First-principles data

Q: What does DD-PBE0 give for amorphous indium tungsten oxide (In:W = 14:1 in atomic ratio) with interstitial hydrogen (averaged across sites) (remark: a learned potential made the glass; leaves out levels buried in the valence band, so may be too shallow)?
A: The occupied Kohn–Sham level of H with respect to the conduction-band bottom at charge -1 is -2.47 eV.